formula & space group & case & theory & remark & trap level Et − Ev (+/2+) [eV] & trap depth Ec − Et (+/2+) [eV] \\
\hline
Ca5O6Zn & C2/m & interstitial Ca (Ca_i) & DFT-HSE06 & further charges may be stable & 4.46 & 0.69 \\